First-principles data

With ωB97M-V//r2SCAN+rVV10, we obtain for the reaction [C4H10O3P]* + Ru(chd)(CO)3 → [C4H10O3P]Ru(chd)(CO)2* + CO (Ru(chd)(CO)3 = tricarbonyl(1,3-cyclohexadiene)ruthenium) at a full inhibitor layer of butylphosphonic acid (bound by BuPO3H2 + OH* → PC4H10O3* + H2O; 0.7 per nm²) on methylated amorphous SiO2 with 2.8 × 10¹⁴ Si-CH3/cm² and 1.4 × 10¹⁴ OH/cm² (SiOCH model) (simulation cell cross-section 1.45 nm²) (remark: not checked against measurements; an unconfirmed saddle; one patch of a glass that a learned potential made; the slab may have a lower form) a TS energy relative to separated reactants of 1.75 eV and a barrier height measured from the adsorbed state of 2.50 eV.